Q: What does SG4 give for the neutral point defect V_Mg in tetragonal MgLa2Pd2 [P4/mbm] (periodic cell with 30 atoms)?
A: The N(E) within ~0.4 eV of E_F is 0.727 states/eV per atom.

Q: What does r2SCAN give for Nb16CuPt [Cmmm]?
A: The average distance between Cu and its 8 nearest neighbours is 2.804 Å.

Task: estimate the r2SCAN+SOC result for a neutral Ta vacancy (next to 3 Hf, 4 Si and 8 Ta) in HfTa3Si2 [Fmm2] (36-atom cell).
Answer: N(E) within ~0.4 eV of E_F 0.504 states/eV per atom

Task: estimate the optB88-vdW result for the neutral point defect As_Pt in cubic PtSbAs [P213] (48-atom supercell, referenced to the pure elements) (remark: doubtful: it includes the strain energy of another functional's geometry).
Answer: E_form 2.67 eV